amorphous MoO3 with 4.1 OH per nm² (a model of molybdenum's native oxide), carrying the product of O-H* + Ru(acac)3 → O-Ru(acac)2* + Hacac, H2 adsorbed, A = 1.46 nm² per cell by transition-state theory on r²SCAN+rVV10 (remark: not checked against measurements; one patch of a glass that a learned potential made; the precursor's own reaction is doubtful) -> log10 of the prefactor of molecular desorption in s⁻¹ (250 °C) 12.4, log10 of the rate constant of molecular desorption in s⁻¹ (150 °C) 12.6, log10 of the rate constant of molecular desorption in s⁻¹ (250 °C) 12.6, log10 of the rate constant of molecular desorption in s⁻¹ (350 °C) 12.5, log10 of the rate constant of molecular desorption in s⁻¹ (450 °C) 12.5
amorphous Al2O3 with 7.2×10¹⁴ OH/cm², H2 adsorbed on a full inhibitor layer of butyltrihydroxysilane (bound by Si(nBu)(OH)3 + OH* → SiC4H11O3* + H2O; 3.6 per nm²), A = 1.11 nm² per cell by transition-state theory on r²SCAN+rVV10 (remark: this method missed its lab check on layers' densities and losses; one patch of a glass that a learned potential made; the slab has a lower form) -> log10 of the prefactor of molecular desorption in s⁻¹ (250 °C) 12.1, log10 of the rate constant of molecular desorption in s⁻¹ (250 °C) 12.9, log10 of the rate constant of molecular desorption in s⁻¹ (350 °C) 12.8, log10 of the rate constant of molecular desorption in s⁻¹ (450 °C) 12.7
amorphous Ta2O5 with 4.7 OH per nm², carrying the product of O-H* + MoOF4 → O-MoOF3* + HF, H2 adsorbed, 1.27 nm² cell by transition-state theory on r²SCAN+rVV10 (remark: not checked against measurements; one patch of a glass that a learned potential made; the precursor's own reaction is doubtful; the slab has a lower form) -> log10 of the prefactor of molecular desorption in s⁻¹ (250 °C) 12.1, log10 of the rate constant of molecular desorption in s⁻¹ (150 °C) 12.4, log10 of the rate constant of molecular desorption in s⁻¹ (250 °C) 12.4, log10 of the rate constant of molecular desorption in s⁻¹ (350 °C) 12.3, log10 of the rate constant of molecular desorption in s⁻¹ (450 °C) 12.3
bare W(110), Mo(CO)6 adsorbed on a full inhibitor layer of trimethoxy(phenyl)silane (bound by SiPh(OMe)3 → SiC9H13O3* + ½ H2; 1.3 per nm²), 1.48 nm² cell by transition-state theory on r²SCAN+rVV10 (remark: not checked against measurements; with estimated vibrations) -> log10 of the prefactor of molecular desorption in s⁻¹ (250 °C) 19.5
bare Ru(0001), triisobutylaluminium adsorbed on a full inhibitor layer of (dimethylamino)trimethylsilane (bound by SiMe3(NMe2) → SiC5H14N* + ½ H2; 1.9 per nm²), 1.57 nm² cell by transition-state theory on r²SCAN+rVV10 (remark: not checked against measurements; the inhibitors move aside, over an unknown barrier; with estimated vibrations) -> log10 of the prefactor of molecular desorption in s⁻¹ (250 °C) 19.5
bare Cu(111), H2 adsorbed on a full inhibitor layer of butyl(dimethylamino)dimethylsilane (bound by SiMe2(nBu)(NMe2) → SiC8H20N* + ½ H2; 1.3 per nm²), 1.48 nm² cell by transition-state theory on r²SCAN+rVV10 (remark: this method missed its lab check on layers' densities and losses) -> log10 of the prefactor of molecular desorption in s⁻¹ (250 °C) 12.7, log10 of the rate constant of molecular desorption in s⁻¹ (150 °C) 12.6, log10 of the rate constant of molecular desorption in s⁻¹ (250 °C) 12.7, log10 of the rate constant of molecular desorption in s⁻¹ (350 °C) 12.6, log10 of the rate constant of molecular desorption in s⁻¹ (450 °C) 12.6
Mo(110) with a (2×1) overlayer of 0.5 ML O in threefold hollow sites, MoCl5 adsorbed on a full inhibitor layer of aniline (bound by aniline → C6H6N* + ½ H2; 3.9 per nm²), A = 1.82 nm² per cell by transition-state theory on r²SCAN+rVV10 (remark: not checked against measurements; the adsorbed precursor is ionized, so this holds only at about one per cell; with estimated vibrations) -> log10 of the prefactor of molecular desorption in s⁻¹ (400 °C) 16.8
hydroxylated monoclinic ZrO2(-111), with 4.5 bridging OH per nm², carrying the product of O-H* + Mo(NtBu)2(NMe2)2 → O-Mo(NtBu)2(NMe2)* + HNMe2, H2 adsorbed, A = 1.33 nm² per cell by transition-state theory on r²SCAN+rVV10 (remark: not checked against measurements) -> log10 of the prefactor of molecular desorption in s⁻¹ (250 °C) 13.0, log10 of the rate constant of molecular desorption in s⁻¹ (250 °C) 13.0, log10 of the rate constant of molecular desorption in s⁻¹ (350 °C) 13.0, log10 of the rate constant of molecular desorption in s⁻¹ (450 °C) 13.0
bare Ir(111), HfCl4 adsorbed on a full inhibitor layer of (dimethylamino)trimethylsilane (bound by SiMe3(NMe2) → SiC5H14N* + ½ H2; 1.9 per nm²), 1.59 nm² cell by transition-state theory on r²SCAN+rVV10 (remark: not checked against measurements; the inhibitors move aside, over an unknown barrier; with estimated vibrations) -> log10 of the prefactor of molecular desorption in s⁻¹ (250 °C) 17.3